Simulation summary

Crystal; Symmetry; Case; Method; Remark; Result
ZnGaInO4; P2/m; osmium dopant on a gallium site (OsGa), cation-ordered phase, lowest-total-energy configuration at each defect charge; DD-r2SCAN; "the spin is unsure; not checked against measurements"; "relaxation volume (charge state +1, electron reservoir at the VBM) 6.8 Å^3; Ω_rel for q = +1 with EF at the conduction-band minimum 10.5 Å^3; sensitivity of the defect formation energy to biaxial tensile strain in the (001) plane, charge state +1, electron chemical potential at the VBM 17 meV/%; first derivative of the defect formation energy with respect to tensile strain, [100] uniaxial stress, q = +1, Fermi level pinned at the top of the valence band 5 meV/%"
gaseous HfCl3(NCO); -; name: trichloro(isocyanato)hafnium; PBE0-D3(BJ)//ωB97X-D3(BJ); not checked against measurements; "VIE 11.12 eV; adiabatic ionization potential 10.96 eV; vertical electron affinity (VEA) 0.63 eV; EA_adiab 1.15 eV; vertical electron detachment energy of the anion 2.40 eV"
the gas-phase dissociative electron attachment e⁻ + Ti(OiPr) → Ti⁻ + OiPr; -; -; r2SCAN-D4//ωB97X-D3(BJ); "not checked against measurements; a ground state's spin is unsure"; thermochemical threshold at 0 K 3.79 eV
gaseous V(NH2)4; -; name: tetraamidovanadium; ωB97M-V//ωB97X-D3(BJ); "not checked against measurements; unsure, as CCSD(T) disagrees"; "VIE 7.75 eV; adiabatic ionization potential 7.05 eV; vertical electron detachment energy of the anion 1.44 eV"
bare NiSi(010), in the setting Pnma, whose b is the shortest axis; -; "surface Ni atom (bonded to 3 Si, and to O of the adsorbate; level with the adsorbate-free surface's top heavy atom; one of 2 alike) beside reacted O3 (split into O (on Si) and 2 × O (on Ni and Si)), coverage 0.89 per nm²"; r2SCAN ΔSCF on r2SCAN+rVV10 geometries; "its lab check passed, but had no case like this; the thin slab distorts; the surface is metastable, as it has a lower form; other products may be lower"; "Ni 2p3/2 core-level shift with respect to the substrate line -1.22 eV; initial-state Ni 2p3/2 chemical shift referenced to the substrate signal -1.03 eV; Ni 2p3/2 final-state shift vs. the substrate line -0.19 eV"
CdTe; F-43m; stretched along [111], otherwise unconstrained; DFT (r2SCAN); -; "strain energy at 1% tensile strain 0.6 meV atom⁻¹; strain energy at 2.5% tensile strain 3.5 meV atom⁻¹; strain energy at 5% tensile strain 14.1 meV atom⁻¹; strain energy at 7.5% tensile strain 31.4 meV atom⁻¹; strain energy at 10% tensile strain 55.1 meV atom⁻¹; strain energy at 12.5% tensile strain 84.1 meV atom⁻¹"
zinc-blende GeSi; F-43m; Nb on Ge's site, ordered model, charge +1, Nb relaxed off the site, no free-carrier scattering, 1e20 defects/cm³; PBEsol (partly with r2SCAN force constants) + T-matrix and Boltzmann transport; "the same calculation in r2SCAN missed its lab check on dopants that give free carriers; from a small supercell, whose images affect the defect strongly; the real, disordered material conducts heat much less well"; "LTC at room temperature with the defect modelled solely by its mass difference ΔM 97.8 W m⁻¹ K⁻¹; phonon thermal conductivity at room temperature with defect-induced force-constant changes but no mass difference 43.0 W m⁻¹ K⁻¹"
B1 MgO; -; boron dopant on a magnesium site (BMg), lowest-energy configuration for each charge state; hybrid DFT (HSE06); "the supercell may bias an open shell's anisotropy; not checked against measurements"; "lowest eigenvalue of the elastic dipole tensor in charge state 0 (positive for lattice expansion) -0.3 eV; median of the three elastic dipole tensor eigenvalues for the defect with charge 0 (positive when the crystal tends to expand) -0.3 eV; largest principal value of the elastic dipole tensor in charge state 0 (positive for lattice expansion) 8.7 eV"
W-W contact between bcc (110) faces with interfacial F at 3.5 at/nm²; -; bottom-up layer sequence, 0° between close-packed rows; DFT (r2SCAN); an idealized interface; "mean Bader net charge q of the F atoms in the interfacial layer -0.78 e; shortest F-W contact 2.13 Å"
gaseous TaI2; -; name: tantalum diiodide; ωB97M-V without VV10//ωB97X-D3(BJ); "not checked against measurements; a ground state's spin is unsure"; orientationally averaged static electronic polarizability 17.4 Å^3
bare Ag(111); -; ordered monolayer of the thiol C2H6S (R-SH → RS* + ½ H2, R = ethyl), 5.56 molecules per nm², 2 per cell; optB88-vdW on rev-vdW-DF2 geometries; "this kind of calculation missed its lab check; without the metal adatoms that real thiolates bind; such changes were mostly too negative; noisy by about 0.05 eV"; work function shift relative to the uncoated surface -0.58 eV
solid Fe(tmeda)(hfac)2; -; molecular crystal, sp. gr. C2/c, Z(primitive) = 2; rev-vdW-DF2; -; "average iron–oxygen bond length 2.026 Å; average iron–nitrogen bond length 2.246 Å; shortest intermolecular fluorine–hydrogen contact distance 2.44 Å; closest intermolecular F···F contact 2.72 Å; shortest intermolecular fluorine–carbon contact distance 3.16 Å"
SiF3(SnH3) + H2O2 reaction yielding SiF3(OSnH3) + H2O in water; -; un-ionized molecules at 1 M in pure water, without explicit solvation; ωB97M-V/C-PCM//B3LYP-D4; checked against only a few measurements; free-energy change ΔG from reactants to products at 25 °C -468.8 kJ mol⁻¹
the reaction SiClF2* → SiClF* + F* on Ru/Si-terminated CsCl-type RuSi(110); -; -; rev-vdW-DF2; not checked against measurements; reaction energy relative to isolated adsorbed species, without coadsorbate interactions 0.79 eV
loss of one H atom from adsorbed (CH3)3CNH2 to the Mo(111) surface, leaving (CH3)3CNH* and H*; -; -; r2SCAN+rVV10//rev-vdW-DF2; the same calculation in rev-vdW-DF2 missed its lab check; "reaction barrier measured from the adsorbed reactant 0.68 eV; apparent activation barrier, referenced to the gas-phase reactant -0.85 eV"
Si4O5N2 in the amorphous state; -; reaction Si-N + H2O → Si-OH + H-N of one molecule with one Si-N bond, lowest located in a site search for this bond type; r2SCAN+rVV10; "barely checked against measurements; a learned potential made the glass; probably about 0.2 eV too low, to judge by coupled cluster on molecules; the attacked bond doesn't fully break"; ETS (vs. free gas + empty glass) -0.03 eV
a free-standing (011) film of 8 cation layers cut from monoclinic (P21/c) HfO2; -; with 3 HCl taken up on each face per 37 Å² cell; r2SCAN+rVV10; not checked against measurements; "cation sublattice layer spacing L1–L2 (L1 at the surface, both faces averaged) 1.533 Å; cation sublattice layer spacing L2–L3 (L1 at the surface, both faces averaged) 2.125 Å; cation sublattice layer spacing L3–L4 (L1 at the surface, both faces averaged) 1.548 Å; cation sublattice layer spacing L4–L5 (L1 at the surface, both faces averaged) 2.138 Å"
beta-Ga2O3; C2/m; manganese interstitial (Mn(i)), at the chemical-potential limit giving the lowest formation energy, Δμ(Mn) = -0.87 eV (elemental reference); r2SCAN with HSE06 band edges; "a lower state may be missing; an unsure finite-size correction; not checked against measurements"; "formation energy (charge +5, Fermi level at VBM) -6.43 eV; formation energy (charge +4, Fermi level at VBM) -7.14 eV; formation energy (charge +3, Fermi level at VBM) -5.19 eV"
loss of one O atom from adsorbed CHCO to the Ru(10-15) surface, leaving CHC* and O*; -; -; harmonic transition-state theory on rev-vdW-DF2; this method missed its lab check on barriers; "log10 of the forward rate constant in s⁻¹ at 200 °C 6.3; log10 of the forward rate constant in s⁻¹ at 300 °C 7.4; log10 of the forward rate constant in s⁻¹ at 400 °C 8.3; log10(k_rev/s⁻¹) at 300 °C, per site at unit coverages -3.8"
amorphous 2:3:1 indium-gallium-zinc oxide; -; "Ga atom (bonded to 4 O; to 5 O without the defect; 1.99 Å from the defect) at an O vacancy (charge 0; the missing O was bonded to 1 In and 3 Ga; nearest metals In at 1.8 Å, Ga at 2.0 Å, Ga at 2.3 Å, Ga at 2.3 Å and Zn at 3.5 Å)"; DFT (r2SCAN); "not checked against measurements; a learned potential made the glass; with the core hole its sign may differ"; "initial-state Ga 1s core-level binding energy shift relative to the Ga average in the defect-free film 0.34 eV; initial-state Ga 1s core-level binding energy shift relative to the same atom in the defect-free structure 0.42 eV"
adsorbate-free GaN(10-10); -; "etch step *NH2 + *NH → *N + NH3(g) (NH3 forming from NH2 and a neighbouring NH; once the site has reacted with 3 HCl), 0.99 nm² surface cell"; r2SCAN+rVV10; the initial surface may have a lower form; calculated thin-slab bandgap (before the etch step, surface states included) 2.08 eV
hydroxylated m-ZrO2(-111) at a bridging OH coverage of 4.5 nm⁻²; -; "C atom (in C3H7Cl2Si; bonded to 2 H, C and Si) of reacted Si(nPr)Cl3 (split into C3H7Cl2Si (on O and Zr) and Cl (on Zr)), 0.75 nm⁻² coverage"; PBEsol ΔSCF on r2SCAN+rVV10 geometries; "its lab check passed, but had no case like this; other products may be lower"; carbon 1s ionisation energy referred to the adsorbate-free surface's vacuum level after calibration against a single measured line 288.65 eV
β-Si3N4; P63/m; oxygen-hydrogen pair (O(i)–H(i)), net spin moment: 1 μB for charge -2, 0 μB for charge -3, metastable defect configuration for charge -2; HISS + one-dimensional multiphonon theory with HSE06 coupling; "one charge is never the lowest (negative U); the pair isn't bound at some charges; the repulsion is overstated; such values missed their lab check badly, and real capture can be far faster"; electron trapping cross-section at room temperature, direct multiphonon mechanism, trap charge -2 before capture 1e-22 cm²
TiAl thermal ALD (TiI4 → AlI3 → H2) on Al-terminated gamma-TiAl(110); -; doses: 10 Pa for 2 s then 100 Pa for 10 s then 100 Pa for 10 s, with 5 s purges; a mean-field microkinetic model on rev-vdW-DF2 (worse than guessing on published processes); "this model missed its lab check; saturation is unsure, as dense layers rebuild the surface; no growth of TiAl; that may be false, as this functional puts deposition too far uphill"; "net growth per cycle (GPC) of Al at 100 °C 0.00 atoms/nm²; net growth per cycle (GPC) of Ti at 100 °C 0.00 atoms/nm²; net growth per cycle (GPC) of Al at 200 °C -0.0066 atoms/nm²; net growth per cycle (GPC) of Ti at 200 °C -0.0068 atoms/nm²"
amorphous indium zinc oxide with an atomic In:Zn ratio of 1:3; -; "In atom (bonded to 6 O; 3.86 Å from the defect) at an O vacancy holding one H (charge +1; as H on metal; the missing O was bonded to 2 In and 2 Zn; nearest metals Zn at 1.8 Å, Zn at 2.3 Å, In at 2.5 Å, In at 2.6 Å and Zn at 2.8 Å)"; LAK on r2SCAN geometries; "such values missed their lab check, which had only other elements; a learned potential made the glass"; ¹¹⁵In quadrupole coupling C_Q (eQV_zz/h) 81 MHz
gas-phase dissociative electron attachment e⁻ + RhCp(CO)(PH3) → Rh(CO)(PH3)⁻ + Cp; -; -; PBE0-D3(BJ)//ωB97X-D3(BJ); not checked against measurements; thermochemical threshold at 0 K 2.19 eV
amorphous In-Ga-Zn oxide (In:Ga:Zn = 4:2:3); -; Ga atom (bonded to 4 O at 1.83 to 1.87 Å), defect-free, quenched sample 5; HSE06 on r2SCAN geometries; "such values missed their lab check; a learned potential made the glass"; ⁷¹Ga C_Q -9.6 MHz
(100) HfF4 with one additional HfF4 unit; -; reaction HfBr2* + 2 F* → HfF2Br2(g) at the added Hf atom (originally bonded to 6 F), 1.52 nm² surface cell; ωB97M-V//r2SCAN+rVV10; not checked against measurements; energy cost of releasing the etch product from the surface into the gas phase 2.01 eV
thermal ALD of RhAl on Al/Rh-terminated RhAl(110) from Rh(Me-amd)(CO)2, then Al(CH3CH(CH2)CH3)3; -; doses: 10 Pa for 2 s then 100 Pa for 10 s, with 5 s purges, Me-amd: N,N'-dimethylacetamidinate; a mean-field microkinetic model on optB88-vdW//rev-vdW-DF2 (worse than guessing on published processes); "this model missed its lab check; growth from the precursor alone may be false; the precursor already loosens a ligand as it lands; the model has no sink for the precursor's carbon, so any that stays limits growth; unlimited, CVD-like growth from an endless supply of gas, off the film's composition, with solid C favoured"; "net growth per cycle (GPC) of Al at 100 °C 0.00 atoms/nm²; net growth per cycle (GPC) of Rh at 100 °C 3.5 atoms/nm²; net growth per cycle (GPC) of Al at 200 °C 0.034 atoms/nm²; net growth per cycle (GPC) of Rh at 200 °C 290 atoms/nm²; net growth per cycle (GPC) of Al at 300 °C 56 atoms/nm²; net growth per cycle (GPC) of Rh at 300 °C 8700 atoms/nm²"
amorphous In-Zn oxide (In:Zn = 1:5); -; O atom (bonded to 1 In and 3 Zn at 1.97 to 2.17 Å), defect-free, quenched sample 2; HSE06 on r2SCAN geometries; "such values missed their lab check; a learned potential made the glass; the sign means little, as η is near 1"; oxygen-17 quadrupolar coupling C_Q -3.79 MHz
α-cristobalite SiO2(101) with 4.9 Q³ silanols/nm²; -; "Ru atom (in C7H9Ru; bonded to 5 C, and to 2 O of the surface) of the adsorbed product of the step O-H* + Ru(EtCp)(dmpd) → O-Ru(EtCp)* + Hdmpd (dmpd = 2,4-dimethylpentadienyl), 0.61 nm⁻² coverage"; PBEsol ΔSCF on r2SCAN+rVV10 geometries; "its lab check passed, but had no case like this; its calibration, in a metal, may not carry over; the product may have lower forms; less sure for a transition metal in a compound"; ruthenium 3d5/2 ionisation energy referred to the adsorbate-free surface's vacuum level after calibration against a single measured line 286.06 eV
gas-phase dissociative ionization e⁻ + MeOH → OCH3 + H⁺ + 2 e⁻; -; parent molecule: methanol; r2SCAN-D4//ωB97X-D3(BJ); -; thermochemical threshold at 0 K 17.76 eV